## the reaction Rh(acac)(cod)* → Rh(CH3C(O)CHC(CH2)O)(cod)* + H* on Rh(111) precovered with 7.6 O per nm², 1.57 nm² cell, acac: acetylacetonate, cod: 1,5-cyclooctadiene
harmonic transition-state theory on optB88-vdW//rev-vdW-DF2 results
remark: the same calculation in rev-vdW-DF2 missed its lab check on clean surfaces' barriers; the layer has a lower arrangement that the search missed; the layer rearranges into a higher form than its reference, and a lower one may exist; the search may have missed a lower arrangement of the layer; any barrier to entering the layer is left out; may be too fast, as any rise to the separated fragments isn't counted
common logarithm of the reaction probability per surface collision from the gas phase at 300 °C, layer blocking not included: 0.0

## elementary step H2O* → OH* + H* on (CH3)3CN-covered Mo(321) with 3.0 preadsorbed (CH3)3CN per nm², 1.67 nm² cell
harmonic transition-state theory on RPBE//rev-vdW-DF2 results
remark: the layer has a lower arrangement that the search missed; counts from the reactant's rearranged layer; the top may be too high, as its layer is in a higher form than the reactant's; the search may have missed a lower arrangement of the layer; any barrier to entering the layer is left out
common logarithm of the reaction probability per surface collision from the gas phase at 300 °C, layer blocking not included: -6.9

## elementary step CH3CH2OH* → CH3CHOH* + H* on Ru(0001) precovered with 1.9 cyclopentadienyl groups per nm², 1.59 nm² cell
harmonic transition-state theory on r2SCAN+rVV10//rev-vdW-DF2 results
remark: the same calculation in rev-vdW-DF2 missed its lab check on clean surfaces' barriers; any barrier to entering the layer is left out
common logarithm of the reaction probability per surface collision from the gas phase at 300 °C, layer blocking not included: -2.2

## SiH2Cl2* → SiHCl2* + H* on Si-terminated IrSi(011) (b < a < c) with 5.1 F nm⁻² preadsorbed, 1.57 nm² cell
harmonic transition-state theory on rev-vdW-DF2 results
remark: this method missed its lab check on clean surfaces' barriers; any barrier to entering the layer is left out
common logarithm of the reaction probability per surface collision from the gas phase at 300 °C, layer blocking not included: -0.4

## the reaction SiH2I2* → SiH2I* + I* on Si-terminated NbSi2(10-12) precovered with 9.1 Cl per nm², 1.53 nm² cell
harmonic transition-state theory on rev-vdW-DF2 results
remark: this method missed its lab check on clean surfaces' barriers; the layer has a lower arrangement that the search missed; the surface itself rearranges; counts from the reactant's rearranged layer; the top may be too high, as its layer is in a higher form than the reactant's; the search may have missed a lower arrangement of the layer; may include a further rebuilding of the surface
common logarithm of the reaction probability per surface collision from the gas phase at 300 °C, layer blocking not included: -25.8

## the reaction Al(C2H5)3* → Al(C2H5)2* + C2H5* on Al-terminated γ-TiAl(110) precovered with 3.7 N(CH3)2 per nm², 1.37 nm² cell
harmonic transition-state theory on r2SCAN+rVV10//rev-vdW-DF2 results
remark: the same calculation in rev-vdW-DF2 missed its lab check on clean surfaces' barriers; the barrier may be far too high, as the path may not begin at the reactant's lowest pose; the layer rearranges into a higher form than its reference, and a lower one may exist; getting through the layer probably has a higher barrier; the slab's lower magnetic state isn't used; may be too fast, as any rise to the separated fragments isn't counted
common logarithm of the reaction probability per surface collision from the gas phase at 300 °C, layer blocking not included: -8.1

## reaction Ni(tmeda)Cl2* → NiCl2* + tmeda* on Ni/Si-terminated NiSi(111) precovered with 5.2 Cl per nm², 1.54 nm² cell, tmeda: tetramethylethylenediamine
harmonic transition-state theory on optB88-vdW//rev-vdW-DF2 results
remark: the same calculation in rev-vdW-DF2 missed its lab check on clean surfaces' barriers; the layer rearranges into a higher form than its reference, and a lower one may exist; the search may have missed a lower arrangement of the layer; the path may rise further; any barrier to entering the layer is left out; only an estimate, as no saddle converged; may be too fast, as any rise to the separated fragments isn't counted
common logarithm of the reaction probability per surface collision from the gas phase at 300 °C, layer blocking not included: 0.0

## decomposition of SiH3N(CH3)2* into SiH2N(CH3)2* and H* over Si-terminated C54 TiSi2(111) with N(CH3)2 preadsorbed at 3.7 × 10¹⁴ cm⁻², 1.36 nm² cell
harmonic transition-state theory on rev-vdW-DF2 results
remark: this method missed its lab check on clean surfaces' barriers; the layer rearranges into a higher form than its reference, and a lower one may exist; any barrier to entering the layer is left out; may be too fast, as any rise to the separated fragments isn't counted
common logarithm of the reaction probability per surface collision from the gas phase at 300 °C, layer blocking not included: -6.9

## the reaction CH3OH* → CH3O* + H* on Ir(111) precovered with 1.9 (Cp) per nm², 1.61 nm² cell
harmonic transition-state theory on optB88-vdW//rev-vdW-DF2 results
remark: the same calculation in rev-vdW-DF2 missed its lab check on clean surfaces' barriers; the layer has a lower arrangement that the search missed; any barrier to entering the layer is left out
common logarithm of the reaction probability per surface collision from the gas phase at 300 °C, layer blocking not included: -3.3

## reaction Al(C2H5)3* → Al(C2H5)2* + C2H5* on Al-terminated θ-CuAl2(001) precovered with 1.1 iPr-amd per nm², 1.83 nm² cell, iPr-amd: N,N'-diisopropylacetamidinate
harmonic transition-state theory on RPBE//rev-vdW-DF2 results
remark: no saddle was found on the path; may be too fast, as any rise to the separated fragments isn't counted
common logarithm of the reaction probability per surface collision from the gas phase at 300 °C, layer blocking not included: -12.8

## decomposition of Si3H8* to SiH3SiH2SiH2* + H* over silicon-terminated tetragonal MoSi2(112) with preadsorbed bromine (6.5 atoms/nm²), 1.24 nm² cell
harmonic transition-state theory on optB88-vdW//rev-vdW-DF2 results
remark: the same calculation in rev-vdW-DF2 missed its lab check on clean surfaces' barriers; the layer has a lower arrangement that the search missed; the surface itself rearranges; the layer rearranges into a higher form than its reference, and a lower one may exist
common logarithm of the reaction probability per surface collision from the gas phase at 300 °C, layer blocking not included: -9.8

## *Co(CO)4 decomposition to *Co(CO)3 + *CO over the Si-terminated (111) facet of CoSi2 already covered by 5.4 I adatoms per nm², 1.12 nm² cell
harmonic transition-state theory on RPBE//rev-vdW-DF2 results
remark: the barrier may be too high, as the path starts above the reactants' lowest state; may be too fast, as any rise to the separated fragments isn't counted
common logarithm of the reaction probability per surface collision from the gas phase at 300 °C, layer blocking not included: -21.3

## elementary step SiCl4* → SiCl3* + Cl* on the Cl-precovered (4.4 per nm²) Si-terminated Mo3Si(110) surface, 1.35 nm² cell
harmonic transition-state theory on optB88-vdW//rev-vdW-DF2 results
remark: the same calculation in rev-vdW-DF2 missed its lab check on clean surfaces' barriers; any barrier to entering the layer is left out; DFT didn't follow the whole path
common logarithm of the reaction probability per surface collision from the gas phase at 300 °C, layer blocking not included: -1.0

## reaction NiCp(NO)* → Ni(Cp)* + NO* on Al/Ni-terminated NiAl(110) precovered with 3.0 (Cp) per nm², 1.64 nm² cell
harmonic transition-state theory on RPBE//rev-vdW-DF2 results
remark: any barrier to entering the layer is left out; may be too fast, as any rise to the separated fragments isn't counted
common logarithm of the reaction probability per surface collision from the gas phase at 300 °C, layer blocking not included: -16.3

## the reaction Co(CO)4* → Co(CO)3* + CO* on Co/Si-terminated CoSi(100) precovered with 5.1 CH3 per nm², 1.17 nm² cell
harmonic transition-state theory on rev-vdW-DF2 results
remark: this method missed its lab check on clean surfaces' barriers; the barrier may be too low, as DFT didn't follow the whole path; no saddle was found on the path; may be too fast, as any rise to the separated fragments isn't counted
common logarithm of the reaction probability per surface collision from the gas phase at 300 °C, layer blocking not included: 0.0

## splitting of adsorbed SiFI3 into adsorbed SiI3 and one fluorine adatom on the silicon-terminated (210) face of HfSi (axis lengths b < c < a)
harmonic transition-state theory on optB88-vdW//rev-vdW-DF2 results
remark: the same calculation in rev-vdW-DF2 missed its lab check on barriers; it probably has a faster way to split
log10 of the probability of reaction per surface impingement from the gas at 300 °C: 0.0

## *SiH3N(CH3)2 decomposition to *N(CH3)2 + *SiH3 over the Si-terminated (10-12) facet of TaSi2 already covered by 7.9 Br adatoms per nm², 1.53 nm² cell
harmonic transition-state theory on optB88-vdW//rev-vdW-DF2 results
remark: the same calculation in rev-vdW-DF2 missed its lab check on clean surfaces' barriers; the layer has a lower arrangement that the search missed; the saddle has no imaginary mode on a rigid slab; the surface itself rearranges; the layer rearranges into a higher form than its reference, and a lower one may exist; may include a further rebuilding of the surface; a lower path, on which other bonds change too, may exist; may be too fast, as any rise to the separated fragments isn't counted
common logarithm of the reaction probability per surface collision from the gas phase at 300 °C, layer blocking not included: -36.8

## reaction AlH3(N(CH3)3)* → AlH3* + N(CH3)3* on Al-terminated Al3Ti(110) precovered with 17.9 Ti per nm², 1.4 nm² cell
harmonic transition-state theory on optB88-vdW//rev-vdW-DF2 results
remark: the same calculation in rev-vdW-DF2 missed its lab check on clean surfaces' barriers; the surface itself rearranges; the program warned about an electronic state; may be too fast, as any rise to the separated fragments isn't counted; further bonds break past the saddle
log10 of the probability of reaction per surface impingement from the gas at 300 °C: 0.0

## reaction SiCl4* → SiCl3* + Cl* on Si-terminated MnP-type RhSi(011) (axes b < a < c) precovered with 10.1 F per nm², 1.58 nm² cell
harmonic transition-state theory on optB88-vdW//rev-vdW-DF2 results
remark: the same calculation in rev-vdW-DF2 missed its lab check on clean surfaces' barriers; the layer has a lower arrangement that the search missed; the saddle has no imaginary mode on a rigid slab; the surface itself rearranges; counts from the reactant's rearranged layer; the top may be too high, as its layer is in a higher form than the reactant's; may include a further rebuilding of the surface; the saddle is mainly another motion than the bond's breaking; may be too fast, as any rise to the separated fragments isn't counted
common logarithm of the reaction probability per surface collision from the gas phase at 300 °C, layer blocking not included: -16.6

## the reaction SiH2I2* → SiHI2* + H* on Si-terminated PtSi(011) (axes b < a < c) precovered with 17.7 Pt per nm², 1.58 nm² cell
harmonic transition-state theory on rev-vdW-DF2 results
remark: this method missed its lab check on clean surfaces' barriers; the saddle is mainly another motion than the bond's breaking
log10 of the probability of reaction per surface impingement from the gas at 300 °C: 0.0

## the reaction AlI3* → AlI2* + I* on Al-terminated Al3Ta(110) precovered with 3.6 N(CH3)2 per nm², 1.4 nm² cell
harmonic transition-state theory on r2SCAN+rVV10//rev-vdW-DF2 results
remark: the same calculation in rev-vdW-DF2 missed its lab check on clean surfaces' barriers; the layer rearranges into a higher form than its reference, and a lower one may exist; no saddle, and the path may rise further; may be too fast, as any rise to the separated fragments isn't counted
common logarithm of the reaction probability per surface collision from the gas phase at 300 °C, layer blocking not included: -0.1

## the reaction SiH3N(CH3)2* → SiH2N(CH3)2* + H* on Si-terminated NiSi2(111) precovered with 5.2 CH2CHCH2 per nm², 1.15 nm² cell
harmonic transition-state theory on optB88-vdW//rev-vdW-DF2 results
remark: the same calculation in rev-vdW-DF2 missed its lab check on clean surfaces' barriers; the layer has a lower arrangement that the search missed; the surface itself rearranges; the search may have missed a lower arrangement of the layer; the barrier may be too low, as DFT didn't follow the whole path; may be too fast, as any rise to the separated fragments isn't counted
common logarithm of the reaction probability per surface collision from the gas phase at 300 °C, layer blocking not included: -16.7